| crystal | space group | case | experiment | theory | remark | vacuum work function [eV] |
|---|---|---|---|---|---|---|
| W2Mo5 | C2/m | (001) surface, 10.5 Å film | - | DFT-PBE | - | 3.83 |
| HfZrC(100) surface | No. 31 | film 5.0 angstroms in thickness | - | DFT (LDA) | - | 3.57 |
| La3Ni2B2N3(100) surface | No. 139 | film 5.6 angstroms in thickness | - | DFT-PBE | - | 2.68 |
| ScIn3 | - | (111)-cut slab, about 13 Å thick, with aluminum in place of the outermost indium | - | DFT-PBE | - | 4.14 |
| TiWSi4(110) surface | No. 22 | film 8.2 angstroms in thickness | - | rev-vdW-DF2 | - | 4.54 |
| Mn3Ir | - | (0001)-cut slab, about 8 Å thick, with magnesium in place of the outermost manganese | - | DFT-PBEsol | - | 4.22 |
| hcp copper(0001) surface | - | film 4.1 angstroms in thickness | Cu (Fm-3m): work function 4.5 eV (approximate) | DFT-PBE | - | 4.73 |
| BiSbTe3 | R3m | sheet, 3 layers | - | LDA+SOC | - | 5.05 |
| BeTa2(101) surface | No. 140 | film 9.4 angstroms in thickness | - | DFT-PBEsol | - | 4.15 |
| NiSi2 | Fm-3m | (111) surface, 9.3 Å film | NiSi2 (Fm-3m): work function 5.03 eV | DFT-r2SCAN | - | 4.59 |
| aluminum(001) surface | - | film 18.1 angstroms in thickness | work function 4.41 eV (fcc, (001) face) | DFT-PBEsol | - | 4.22 |
| diiridium phosphide(111) surface | No. 225 | film 16.1 angstroms in thickness | - | DFT-r2SCAN | - | 5.05 |
| GeBi2Te4 | No. 160 | nanosheet, 2L | - | vdW-DF2 | doubtful | 4.50 |
| molybdenum diselenide | - | Nb_Mo defect in a sheet, with 8.33% niobium | - | SCAN | doubtful: the k-mesh, or the interpolation on it, may be too coarse | 5.59 |
| blue gold (AuIn2) | - | (110) surface, film 6.9 angstroms in thickness | - | DFT-r2SCAN | - | 4.19 |
| Y2AlSi2(100) surface | No. 71 | film 12.2 angstroms in thickness | - | DFT-PBEsol | - | 3.31 |
| MnZn(110) surface | No. 221 | film 17.0 angstroms in thickness | - | DFT (LDA) | not the ground state | 4.56 |
| InAuSb2(11-20) surface | No. 160 | film 9.0 angstroms in thickness | - | DFT-PBEsol | - | 4.58 |
| ZnSiSb2 | R3m | (11-20) surface, 6.4 Å film | - | DFT-PBE | - | 4.86 |
| WCrGe2Si2(010) surface | No. 38 | film 4.6 angstroms in thickness | - | DFT-r2SCAN | doubtful | 4.49 |
| NbWS2Te2 | No. 8 | nanosheet, 1 monolayer | - | DFT (LDA) | doubtful | 5.10 |
| Ir2ZnB2(101) surface | No. 139 | film 5.8 angstroms in thickness | - | DFT-PBE | - | 4.58 |
| AuCu3Sn4 | C2/m | (010) surface, 10.5 Å film | - | DFT-PBEsol | - | 4.40 |
| 3R-zinc indium sulfide | - | nanosheet, 2L | - | r²SCAN+D3(BJ) | doubtful | 7.15 |
| NiIr(110) surface | No. 123 | film 3.8 angstroms in thickness | - | DFT-PBE | - | 5.31 |
| bcc potassium(001) surface | - | film 7.8 angstroms in thickness | K (Im-3m): work function 2.2 eV (photoelectric) | r²SCAN+rVV10 | - | 2.14 |
| Al2Pd3(110) surface | No. 139 | film 8.7 angstroms in thickness | - | DFT-PBE | - | 4.76 |
| ordered Zr0.5Ti0.5Si(100) surface | No. 31 | film 3.7 angstroms in thickness | - | DFT (LDA) | - | 4.27 |
| TiNiSi4(11-20) surface | No. 166 | film 5.5 angstroms in thickness | - | DFT-r2SCAN | - | 4.73 |
| Ti2Mo5(100) surface | No. 12 | film 9.8 angstroms in thickness | - | DFT-PBEsol | - | 3.85 |
| Pb2CGe(11-20) surface | No. 160 | film 6.2 angstroms in thickness | - | DFT-PBE | doubtful: the cells may differ in a second way, such as a distortion that only some of them made, so their differences needn't come from the stated change | 3.45 |
| ordered W0.5Mo0.5Te2 | No. 31 | nanosheet, 1 monolayer | - | PBE+D3(BJ) | - | 4.39 |